compound & symmetry & theory & result \\
\hline
Y3AgSnS7 & P63 & r2SCAN meta-GGA & electric field gradient Vzz at Ag 9.08 ×10²¹ V/m²; asymmetry parameter η of the Ag EFG tensor 0.00; electric field gradient Vzz at Y -4.83 ×10²¹ V/m²; asymmetry parameter η of the Y EFG tensor 0.30; electric field gradient Vzz at Sn -3.65 ×10²¹ V/m²; asymmetry parameter η of the Sn EFG tensor 0.00 \\
Bi3SiO7 & P63 & r2SCAN meta-GGA & electric field gradient Vzz at Bi -23.8 ×10²¹ V/m²; asymmetry parameter η of the Bi EFG tensor 0.81; magnitude of CQ(Bi) 243 MHz; Bi NQR frequency ν_NQR (highest line) 38.2 MHz; electric field gradient Vzz at Si -1.38 ×10²¹ V/m²; asymmetry parameter η of the Si EFG tensor 0.00 \\
Y2NiSi3 & P6/mmm & r2SCAN meta-GGA & electric field gradient Vzz at Ni 0.32 ×10²¹ V/m²; asymmetry parameter η of the Ni EFG tensor 0.00; magnitude of CQ(Ni) 1.24 MHz; Ni NQR frequency ν_NQR (highest line) 0.622 MHz; electric field gradient Vzz at Si 1.88 ×10²¹ V/m²; asymmetry parameter η of the Si EFG tensor 0.86 \\
strontium hydroxyfluoride & Pmn21 & r2SCAN meta-GGA & electric field gradient Vzz at F 0.25 ×10²¹ V/m²; asymmetry parameter η of the F EFG tensor 0.37 \\
CaPdAuGe2 & I-4m2 & r2SCAN meta-GGA & electric field gradient Vzz at Ca -0.32 ×10²¹ V/m²; asymmetry parameter η of the Ca EFG tensor 0.00; magnitude of CQ(Ca) 0.314 MHz; Ca NQR frequency ν_NQR (highest line) 0.067 MHz; electric field gradient Vzz at Pd 1.71 ×10²¹ V/m²; asymmetry parameter η of the Pd EFG tensor 0.00 \\
Hf2ZrTaN & P4/mmm & r2SCAN meta-GGA & electric field gradient Vzz at N 0.46 ×10²¹ V/m²; asymmetry parameter η of the N EFG tensor 0.00; magnitude of CQ(N) 0.228 MHz; N NQR frequency ν_NQR (highest line) 0.171 MHz \\
MgZnAl3 & P21/m & r2SCAN meta-GGA & electric field gradient Vzz at Mg 0.84 ×10²¹ V/m²; asymmetry parameter η of the Mg EFG tensor 0.91; magnitude of CQ(Mg) 4.05 MHz; Mg NQR frequency ν_NQR (highest line) 1.09 MHz; electric field gradient Vzz at Zn -1.82 ×10²¹ V/m²; asymmetry parameter η of the Zn EFG tensor 0.81 \\
Mg2Pt3Sb & R-3m & r2SCAN meta-GGA & electric field gradient Vzz at Mg -0.93 ×10²¹ V/m²; asymmetry parameter η of the Mg EFG tensor 0.00; magnitude of CQ(Mg) 4.46 MHz; Mg NQR frequency ν_NQR (highest line) 1.34 MHz; electric field gradient Vzz at Sb -6.26 ×10²¹ V/m²; asymmetry parameter η of the Sb EFG tensor 0.00 \\